{"formula": "the gas-phase dissociative ionization e⁻ + ZrF2(NH2) → ZrF2 + NH2⁺ + 2 e⁻", "xc": "B2GP-PLYP-D3(BJ)//ωB97X-D3(BJ)", "remark": "not checked against measurements; a ground state's spin is unsure", "0 K thermochemical threshold energy [eV]": 15.71}
{"formula": "RuHF4* + H* → RuF4* + H2* step on the (0001) surface of Ru", "xc": "harmonic transition-state theory on RPBE//rev-vdW-DF2", "remark": "a much lower path may exist; DFT didn't follow the whole path", "log₁₀(k1/s⁻¹), forward step, per site with θ = 1 for each adsorbed reactant, T = 200 °C": -0.4, "log₁₀(k1/s⁻¹), forward step, per site with θ = 1 for each adsorbed reactant, T = 300 °C": 2.0, "log₁₀(k1/s⁻¹), forward step, per site with θ = 1 for each adsorbed reactant, T = 400 °C": 3.7, "log₁₀(k_−1/s⁻¹), reverse step, per site with θ = 1 for each reacting adsorbate, T = 300 °C": 4.8}
{"formula": "β-Si3N4(0001) with 6.0 OH and 6.0 NH per nm²", "case": "etch step (*N)2(*NH)Si(OH) + HCl(g) → (*N)(*NH)SiCl(OH) + *NH (HCl breaking the Si-N back bond (to *N)), 1.50 nm² cell", "xc": "r²SCAN+rVV10", "remark": "not checked against measurements; the surface is metastable, as it has a lower form", "adsorption energy E_ads before reaction (negative = exothermic) [eV]": -0.36, "energy change on forming the product from the separated reactants [eV]": 0.40}
{"formula": "oxygen vacancy in TiN(001)/a-Ta2O5/TiN(001) stack with 5.2 extra O atoms per nm²", "case": "interface 2, a-Ta2O5 side, 8.4 Å from the electrode's surface plane, site bonded to 3 Ta, 8.6×10¹³ /cm²", "xc": "DFT-r2SCAN", "remark": "one site in one model; includes a wider rearrangement of the stack; a lone defect's would differ; not checked against measurements", "E_f at the electrode's EF (O2 molecule reference) [eV]": 2.79, "ΔE for O scavenging from this site into an inner N site of the electrode, displaced N towards or into the interface (negative if favourable) [eV]": 2.96, "scavenging energy for moving this site's O into an existing N vacancy in the electrode (negative = favourable) [eV]": -1.93, "interface segregation energy of O from this site, nearer interface (negative if favourable) [eV]": -0.12}
{"formula": "a-InGaZnO (In:Ga:Zn = 5:1:3)", "case": "O atom (bonded to 2 In and 2 Zn; 3.13 Å from the defect) at interstitial H (charge -1; as H on metal; nearest metals Zn at 1.7 Å, Zn at 1.8 Å, Zn at 1.9 Å, In at 3.3 Å and In at 3.3 Å)", "xc": "DFT-r2SCAN", "remark": "not checked against measurements; a learned potential made the glass; usually not the lowest form at this charge; without the cell's charged background, about 0.2 eV higher per unit of positive charge; with the core hole its sign may differ", "initial-state contribution to the O 1s binding energy shift from the average over O atoms in the defect-free film [eV]": -0.05, "initial-state O 1s core-level binding energy shift relative to the same atom in the defect-free structure [eV]": -0.05}
{"formula": "O diffusion along the Σ11 (113)[1-10] symmetric tilt grain boundary in fcc Rh", "xc": "DFT-r2SCAN", "remark": "this method missed its lab check", "O interstitial migration barrier along [1-10] [eV]": 0.75, "O interstitial migration barrier along [33-2] [eV]": 1.48}
{"formula": "amorphous indium gallium zinc oxide (In:Ga:Zn = 1:1:2 in atomic ratio) with interstitial hydrogen", "case": "charge state -1, H–Zn bonds 1.67 and 1.86 Å, H–In bond 2.15 Å, shortest H–O distance 2.46 Å", "xc": "DFT-r2SCAN", "remark": "a learned potential made the glass; this method's wavenumbers just missed their lab check", "harmonic ν_max of H [cm⁻¹]": 1464, "Bader atomic charge of H [e]": -0.46}
{"formula": "gas-phase dissociation InH(NEtMe) → In(NEtMe) + H", "xc": "CCSD(T)//ωB97X-D3(BJ)", "remark": "not checked against measurements", "bond cleavage energy at 0 K [eV]": 1.02}
{"formula": "monoclinic hafnium(IV) oxide", "case": "Ir_{Hf} defect, lowest formation energy configuration for each q", "xc": "DD-r²SCAN", "remark": "not checked against measurements", "acceptor ionization energy (−1/0) [eV]": 3.06, "dε(0/-1)/dP, referenced to the VBM [meV/GPa]": 20, "pressure coefficient of EC − ε(0/-1) [meV/GPa]": -12}
{"formula": "substitutional nitrogen impurity (N_O) in low-density (4.75 g cm⁻³) amorphous InGaZnO4", "case": "O site with Ga–O = 1.82 Å and In–O = 2.07, 2.17 Å before defect formation", "xc": "DD-PBE0", "remark": "a learned potential made the glass; not checked against measurements, and a related check on crystals missed; one site in one model", "(−1/+1) charge transition level below the CBM [eV]": 1.71, "(−1/+1) charge transition level above the VBM [eV]": 2.56}
{"formula": "sp²-bonded amorphous BN", "case": "one HF molecule, most favorable site in one cell, center to nearest glass atom 2.66 Å before insertion, shortest contact after insertion 1.68 Å for H–N", "xc": "rev-vdW-DF2 on r²SCAN+rVV10 geometries", "remark": "not checked against measurements; the glass is a bond-switching model; for the intact gas, which may also react with the glass", "dissolution energy (referenced to the free gas, negative if favorable) [eV]": -0.61}
{"formula": "AlMe2(OiPr) adsorbed on fluorinated β-Ga2O3(010), with 2.9 terminal F and 8.7 bridging F per nm²", "case": "coverage 0.73 per nm², reacted: split into AlC4H10O (on F and Ga) and CH3 (on Ga), 1 Al-C bond opened", "xc": "ωB97M-V//r²SCAN+rVV10", "remark": "not checked against measurements; counts from the monomer, though the vapour can be largely dimers; the surface is metastable, as it has a lower form; other products may be lower", "adsorption energy of the reacted state relative to the gas-phase molecule (negative if exothermic) [eV]": -4.23}
{"formula": "m-zirconium(IV) oxide", "case": "Rh_{Zr} defect, net spin moment: 1 μB for charge -2, 0 μB for charge -3", "xc": "DD-r²SCAN", "remark": "one charge is never the lowest (negative U); such values missed their lab check", "lattice relaxation energy in charge state -2, starting from the relaxed structure of charge state -3 [eV]": 0.95, "S (q = -2, from the q = -3 geometry)": 25, "effective phonon energy at charge -2, -2/-3 configuration coordinate [meV]": 31, "lattice relaxation energy in charge state -3, starting from the relaxed structure of charge state -2 [eV]": 0.90, "S (q = -3, from the q = -2 geometry)": 23, "effective phonon energy at charge -3, -2/-3 configuration coordinate [meV]": 31}
{"formula": "tantalum(IV) carbide (TaC)", "sg": "Fm-3m, #225", "case": "Li_{i} defect", "xc": "DFT-r2SCAN", "remark": "not checked against measurements", "impurity formation energy of Li with μ_Li = E_bulk(Li) [eV]": 4.44}
{"formula": "zinc-blende gallium monoarsenide", "sg": "F-43m, #216", "case": "Va_{As}-H_{i} complex, charge +2, atom: Ga with 3 As at 2.39 to 2.40 Å, 2.9 Å from the defect", "xc": "PBEsol ΔSCF on r²SCAN geometries", "remark": "such values missed their lab check, which had only other elements; one k-point can split like atoms by about 0.3 eV; less sure, as charge may have moved towards the hole", "Ga 2p core-electron binding energy shift (ΔCEBE) relative to the pristine lattice [eV]": 0.90}
{"formula": "dissociative electron ionisation of an isolated TiBr2 molecule into TiBr⁺, atomic bromine and 2 outgoing electrons", "xc": "r²SCAN-D4//ωB97X-D3(BJ)", "remark": "not checked against measurements; an electronic state is unsure", "0 K thermochemical threshold energy [eV]": 11.40}
{"formula": "zinc-blende GeSi", "sg": "F-43m", "case": "La on Si's site", "xc": "DFT-r2SCAN", "number of unpaired electrons in the +1 charge state": 0.0, "number of unpaired electrons in the 0 charge state": 1, "number of unpaired electrons in the -1 charge state": 0.0, "μ_La in the PAW sphere at defect charge state q = 0 [μB]": 0.06}
{"formula": "reaction CrO(OH)⁺(g) → CrO(g) + OH⁺(g)", "xc": "ωB97M-V//ωB97X-D3(BJ)", "remark": "not checked against measurements", "dissociation energy D_0 [eV]": 8.76}
{"formula": "gaseous MoI2", "case": "name: molybdenum diiodide", "xc": "PBE0-D3(BJ)//ωB97X-D3(BJ)", "remark": "not checked against measurements; probably a little low, as the bonds to iodine come out too short", "vertical electron affinity (VEA) [eV]": 2.17, "anion vertical detachment energy [eV]": 2.88}
{"formula": "Zn at the Mo Σ3 (112) symmetric tilt GB with [1-10] tilt axis (bcc)", "case": "most favorable segregation site, 1 solute per 0.73 nm²", "xc": "DFT-r2SCAN", "minimum Zn-Mo distance from the solute [Å]": 2.69, "Bader charge on the Zn solute atom [e]": -0.20, "Voronoi cell volume of the Zn solute [Å^3]": 15.9}
{"formula": "ruthenium monoaluminide (RuAl)", "sg": "Pm-3m, #221", "case": "vacancy-assisted Mn migration, on the Ru sublattice, in a pair with one Ru vacancy", "xc": "DFT-r2SCAN", "net Bader charge of the Mn atom in the transition state [e]": 0.13, "local magnetic moment on Mn in the transition state [μB]": 3.48, "transition-state relaxation volume [Å^3]": 4.1, "d_min(Mn-Al) at the TS [Å]": 2.65, "d_min(Mn-Ru) at the TS [Å]": 2.84}
{"formula": "otherwise H-covered Si(110)", "case": "reaction Ga(CH3)3(g) → Ga(CH3)2* + CH3* (dissociative adsorption) at two bonded surface atoms (bare Si and bare Si), 1.25 nm² cell", "xc": "rev-vdW-DF2//r²SCAN+rVV10", "remark": "not checked against measurements", "E_ads before reaction (negative = bound) [eV]": -0.66, "E(product) − E(separated reactants) [eV]": -2.64}
{"formula": "Ti(NH)Cl2* dissociation to Ti(NH)Cl* + Cl* on the TiN(100) surface exposing both N and Ti", "xc": "harmonic transition-state theory on optB88-vdW//rev-vdW-DF2", "remark": "the same calculation in rev-vdW-DF2 missed its lab check on barriers", "log10(kf/s⁻¹) at 200 °C": 0.2, "log10(kf/s⁻¹) at 300 °C": 2.4, "log10(kf/s⁻¹) at 400 °C": 3.9, "log₁₀(k_−1/s⁻¹), reverse step, per site with θ = 1 for each reacting adsorbate, T = 300 °C": 9.8}
{"formula": "amorphous In-Ga oxide (In:Ga = 1:1)", "case": "O atom (neighbours Ga at 1.85 Å (which has 4 O), In at 2.04 Å (4 O), In at 2.14 Å (6 O); H at 2.26 Å; 2.26 Å from the defect) at interstitial H (charge -1; as H on metal; nearest metals Ga at 1.5 Å, In at 1.9 Å, In at 3.1 Å, Ga at 3.2 Å and Ga at 3.2 Å)", "xc": "HSE06 ΔSCF on r²SCAN geometries", "remark": "not checked against measurements; a learned potential made the glass; usually not the lowest form at this charge; without the cell's charged background, about 0.2 eV higher per unit of positive charge", "O 1s core-level shift (CLS) from the mean O binding energy in the pristine film [eV]": -0.29}